First-principles data

aqueous [Ni(CH4N2O)(H2O)5]²⁺ ion, octahedral, triplet, ligand bound by 1 carbonyl O; ligand, in any protonation state: urea; ωB97M-V/SMD//B3LYP-D4 with no outer waters; Wiberg bond order from Ni to the ligand's carbonyl O: 0.20; Wiberg bond index between nickel and the aqua ligand: 0.16
aqueous [Ni(C5HF6O2)(H2O)4]⁺, octahedral, triplet, ligand bound by 2 carbonyl O; ligand, in any protonation state: hexafluoroacetylacetonate; ωB97M-V/SMD//B3LYP-D4 with no outer waters; Wiberg bond order from Ni to the ligand's carbonyl O: 0.19; Wiberg bond index between nickel and the aqua ligand: 0.16